Calculated properties

| Formula | Space group | Functional | Bulk modulus K [GPa] |
|---|---|---|---|
| MgCuP | P-62m | GGA-PBE | 94 |
| ZrSe2 | P-3m1 | PBE+D3(BJ) | 36 |